Simulation summary

compound, space group, system, experiment, theory, remark, result
Zr2Ni3, Cmcm, "(100) surface, slab: large", -, RPBE, -, energy of sulfur adsorption with the revised Perdew–Burke–Ernzerhof (RPBE) functional -3.46 eV
Al2SeO6, "Pnnm, No. 58", -, -, HSE06, -, calculated bandgap energy 5.08 eV
MgSbF5, Pnma, (101) surface, -, r2SCAN, -, surface energy γ 0.31 J m-2
In3Al8BiP12, "P1, No. 1", carriers: holes, -, "HSE06 with spin-orbit coupling where it matters, at 300 K", -, valence-band DOS effective mass md* from HSE06 0.80 m_0
Sr2ZnWO6, "P21/c, No. 14", -, -, r2SCAN, -, crystallographic density Dx 6.92 g/cm^3; formation energy ΔEcp relative to the most competing phases -5 meV per atom; cohesive energy of the solid 5.72 eV atom⁻¹
YNb4S8, "P63/mmc, No. 194", -, -, r2SCAN, -, calculated bandgap energy 0.00 eV
Cu7Ge, "Fm-3m, No. 225", -, -, r2SCAN, -, compression modulus 154 GPa
Sr2AuGe2, "C2/m, No. 12", zinc in an interstitial position, -, r2SCAN, with one Au atom pushed out of its site, voltage for inserting one zinc atom -0.47 V; excess volume of the cell with one added Zn atom over the pristine cell 24.3 Å3
zeta-Nb2O5, -, -, Nb2O5 (amorphous): band gap = 3.4 eV, HSE06, -, calculated bandgap energy 4.11 eV
Sr3P3N7, P2/c, -, -, HSE06, -, calculated bandgap energy 4.54 eV
ordered ZnSe0.25S0.75, "R3m, No. 160", -, -, HSE06, -, calculated minimum direct band gap 2.64 eV; bandgap calculated with spin–orbit coupling (SOC) 2.51 eV; crystallographic density Dx 4.37 g/cm^3; formation energy ΔEcp relative to the most competing phases 10 meV per atom
ordered Mg0.2Hg0.8Te, "I-4, No. 82", -, -, HSE06+D3, -, magnetization M 0.00 μ_B/atom